When CsTl2Bi2Cl9 in P-3m1 is calculated with r2SCAN+rVV10 shifted to the HSE06 gap, the index of refraction at 589 nm for light polarized perpendicular to the c-axis is 2.10 and the refractive index nc at 589 nm is 2.14.
When Be(BH4)2 in C2/c is calculated with r2SCAN+rVV10, the B 2p electron count per atom (filled states) is 2.6, the mean energy of the filled boron 2p states measured from the valence band edge is -1.54 eV, the H 1s electron count per atom (filled states) is 0.9 and the mean energy of the filled hydrogen 1s states measured from the valence band edge is -2.80 eV.
We ran DFT-r2SCAN on LaPt2Cu in R-3m and found that its Vzz at the La nucleus is -11.8 ×10²¹ V/m², its quadrupole asymmetry parameter for lanthanum is 0.00, its La quadrupolar coupling constant CQ (absolute value) is 58.8 MHz, its highest ν_NQR(La) is 12.6 MHz, its Vzz at the Cu nucleus is 4.74 ×10²¹ V/m² and its quadrupole asymmetry parameter for copper is 0.00.
We ran DFT-r2SCAN on Nb6RuAl in Pm-3 and found that its plasma energy ħω_p is 3.52 eV, its √⟨v_F²⟩ is 3.35 ×10⁵ m/s and its resistivity–mean free path product (ρλ) is 14.2 ×10⁻¹⁶ Ω m².